Simulation summary

r²SCAN+rVV10 run on Pca2_1 Hf₀.₅Zr₀.₅O₂(111) ferroelectric capacitor with Pt(111) electrodes under short-circuit boundary conditions, film thickness 6 cation planes, ordered cation arrangement, misfit strain taken up by fcc Pt, sharp interfaces, no domain walls, P measured from cubic fluorite and directed away from the interface at plane 1 (remark: not checked against measurements; an electrode reconstructed) finished: g(EF) for cation layer 1 = 0.028 per eV per cation, g(EF) for cation layer 2 = 0.0019 per eV per cation, g(EF) for cation layer 3 = 0.00010 per eV per cation, g(EF) for cation layer 4 = 0.00013 per eV per cation, g(EF) for cation layer 5 = 0.0023 per eV per cation, g(EF) for cation layer 6 = 0.038 per eV per cation